DFT results

A two-dimensional crystal of Sn2S3Se [Cm] (thickness 1 layer) was studied in PBE+D3(BJ), where its hole mass (harmonic mean over directions) equals 0.467 m_e.